1. bare (100)-oriented copper surface, ordered monolayer of the amine C18H39N (R-NH2 → RNH2*, R = octadecyl), 3.94 × 10¹⁴ molecules/cm², 1 per cell: rev-vdW-DF2 (remark: this kind of calculation missed its lab check) d_SAM (top uncoated-surface atom to top adsorbate atom, excl. H) 17.4 Å